Crystal, Space group, Functional, Remark, Result, expt.
InNiO3, "R3c, #161", PET-OMat-S (machine-learned potential), -, elastic tensor component C44 52.03 GPa; ν_VRH 0.320; vL (polycrystal) 5.531 km s⁻¹; isotropic aggregate VS 2.848 km s⁻¹; elastic-constant Debye temperature TD 424.1 K, -
CsLi2BiBr6, R-3, PET-OMat-S+D3(BJ) (machine-learned potential), -, elastic tensor component C44 4.22 GPa; ν_VRH 0.292; vL (polycrystal) 2.369 km s⁻¹; isotropic aggregate VS 1.284 km s⁻¹; elastic-constant Debye temperature TD 129.4 K, -
Pd4Ni5, "I4/mmm, #139", PET-OMat-S (machine-learned potential), -, elastic tensor component C44 94.92 GPa; ν_VRH 0.331; vL (polycrystal) 5.124 km s⁻¹; isotropic aggregate VS 2.573 km s⁻¹; elastic-constant Debye temperature TD 366.2 K, -
Ti2CoPd, Cmmm, SevenNet-l3i5 (machine-learned potential), -, elastic tensor component C44 42.01 GPa; ν_VRH 0.392; vL (polycrystal) 4.913 km s⁻¹; isotropic aggregate VS 2.069 km s⁻¹; elastic-constant Debye temperature TD 285.1 K, -
Cd6SSe5, P31m, r²SCAN, -, elastic tensor component C44 13.07 GPa; ν_VRH 0.370; vL (polycrystal) 3.695 km s⁻¹; isotropic aggregate VS 1.679 km s⁻¹; elastic-constant Debye temperature TD 184.9 K, -
CrAg8, "I4/mmm, #139", PET-OMat-S (machine-learned potential), -, elastic tensor component C44 35.84 GPa; ν_VRH 0.371; vL (polycrystal) 3.474 km s⁻¹; isotropic aggregate VS 1.574 km s⁻¹; elastic-constant Debye temperature TD 202.8 K, -
LaRh4Ge2, "P42/mnm, #136", PET-OMAD-S (machine-learned potential), -, elastic tensor component C44 66.00 GPa; ν_VRH 0.335; vL (polycrystal) 4.957 km s⁻¹; isotropic aggregate VS 2.471 km s⁻¹; elastic-constant Debye temperature TD 324.5 K, -
dimagnesium silicate, "P-3m1, #164", HSE06, -, elastic tensor component C44 81.77 GPa; ν_VRH 0.260; vL (polycrystal) 8.246 km s⁻¹; isotropic aggregate VS 4.694 km s⁻¹; elastic-constant Debye temperature TD 710.6 K, "Mg2SiO4 (forsterite, Pnma): transverse speed of sound = 5 km/s (298 K, isotropic average from elastic moduli), Debye temperature = 757 K (298 K, from elastic constants, from room-temperature elastic moduli); Mg2SiO4 (olivine, Pnma): Poisson's ratio = 0.24 (single crystal, 298 K, Hill average from single-crystal elastic constants, ultrasonic pulse), longitudinal speed of sound = 8.593 km/s"
SbH4Br, "P4/nmm, #129", vdW-DF-C09, -, elastic tensor component C44 16.16 GPa; ν_VRH 0.292, -
ordered Ta3W0.5Mo0.5, "I4/mmm, #139", SevenNet-l3i5 (machine-learned potential), -, elastic tensor component C44 31.74 GPa; ν_VRH 0.419; vL (polycrystal) 3.867 km s⁻¹; isotropic aggregate VS 1.444 km s⁻¹; elastic-constant Debye temperature TD 187.4 K, -
La3Pt2CuIn3, "P-62m, #189", SevenNet-l3i5 (machine-learned potential), -, elastic tensor component C44 22.22 GPa; ν_VRH 0.390; vL (polycrystal) 3.328 km s⁻¹; isotropic aggregate VS 1.416 km s⁻¹; elastic-constant Debye temperature TD 164.8 K, -
MgBeSn2As4, I-4, MACE-MPA-0 (machine-learned potential), -, elastic tensor component C44 32.28 GPa; ν_VRH 0.324; vL (polycrystal) 4.407 km s⁻¹; isotropic aggregate VS 2.248 km s⁻¹; elastic-constant Debye temperature TD 255.0 K, -
SrPtZn, "P-62m, #189", PET-OMat-S (machine-learned potential), -, elastic tensor component C44 39.32 GPa; ν_VRH 0.348; vL (polycrystal) 3.179 km s⁻¹; isotropic aggregate VS 1.535 km s⁻¹; elastic-constant Debye temperature TD 181.8 K, -
CaMgY2, "P4/mmm, #123", MACE-MPA-0 (machine-learned potential), -, elastic tensor component C44 29.59 GPa; ν_VRH 0.255; vL (polycrystal) 4.427 km s⁻¹; isotropic aggregate VS 2.538 km s⁻¹; elastic-constant Debye temperature TD 263.6 K, -
ScRuIn, "I4mm, #107", PBEsol, -, elastic tensor component C44 87.00 GPa; ν_VRH 0.277; vL (polycrystal) 5.163 km s⁻¹; isotropic aggregate VS 2.866 km s⁻¹; elastic-constant Debye temperature TD 365.1 K, -
CsCdAs, "P4/nmm, #129", r²SCAN, -, elastic tensor component C44 10.31 GPa; ν_VRH 0.235; vL (polycrystal) 2.689 km s⁻¹; isotropic aggregate VS 1.583 km s⁻¹; elastic-constant Debye temperature TD 164.6 K, -
Cs4Na4Tl4Bi3Sb, "R3m, #160", PET-MAD-S 1.6 (machine-learned potential), -, elastic tensor component C44 8.10 GPa; highest Γ-point phonon frequency of the simulation cell 193.2 cm⁻¹; ΔE_mix vs. R3m CsNaTlBi and R3m CsNaTlSb -0.042 meV atom⁻¹; ν_VRH 0.279; vL (polycrystal) 2.037 km s⁻¹; isotropic aggregate VS 1.128 km s⁻¹, -
H4NI, "P4/nmm, #129", PET-MAD-S 1.6+D3(BJ) (machine-learned potential), -, elastic tensor component C44 11.52 GPa; ν_VRH 0.285, -
CrZrCN, R3m, PET-OMat-S (machine-learned potential), not the ground state, elastic tensor component C44 135.4 GPa; ν_VRH 0.258; vL (polycrystal) 7.939 km s⁻¹; isotropic aggregate VS 4.534 km s⁻¹; elastic-constant Debye temperature TD 679.1 K, -
HfAuAl, "P-6m2, #187", PET-OMat-S (machine-learned potential), -, elastic tensor component C44 62.43 GPa; ν_VRH 0.281; vL (polycrystal) 4.188 km s⁻¹; isotropic aggregate VS 2.310 km s⁻¹; elastic-constant Debye temperature TD 291.3 K, -
Cu5O8, "F-43m, #216", PBEsol, -, elastic tensor component C44 53.83 GPa; largest on-site spin moment 0.528 μ_B; ν_VRH 0.373; vL (polycrystal) 5.605 km s⁻¹; isotropic aggregate VS 2.518 km s⁻¹; elastic-constant Debye temperature TD 386.9 K, -
Fe4Co3Ni9, "R-3m, #166", EAM (force field), -, elastic tensor component C44 56.91 GPa; ν_VRH 0.319, -
ScTi4In5, "P4/mmm, #123", PBEsol, -, elastic tensor component C44 84.41 GPa; ν_VRH 0.258; vL (polycrystal) 5.034 km s⁻¹; isotropic aggregate VS 2.875 km s⁻¹; elastic-constant Debye temperature TD 356.6 K, -
LaNiCu2, "R3m, #160", PET-OMat-S (machine-learned potential), -, elastic tensor component C44 16.59 GPa; ν_VRH 0.352; vL (polycrystal) 3.908 km s⁻¹; isotropic aggregate VS 1.866 km s⁻¹; elastic-constant Debye temperature TD 237.7 K, -